DFT results

compound & case & method & remark & core-level Ir 4f7/2 binding energy (from the Fermi level, calibrated to one measured line) [eV] & core-level Ir 4f7/2 binding-energy shift (relative to the substrate's own line) [eV] \\
\hline
0.25 ML O(fcc)/Ir(111)-(2×2) & surface Ir atom (bonded to H and 9 Ir; 1.2 Å below the adsorbate-free surface's top heavy atom) beside reacted SiH4 (split into SiH2 (on Ir and O) and 2 × H (on Ir)), coverage = 0.98/nm2 & PBEsol ΔSCF on r2SCAN+rVV10 geometries & its lab check passed, but had no case like this; other products may be lower & 60.17 & -0.64 \\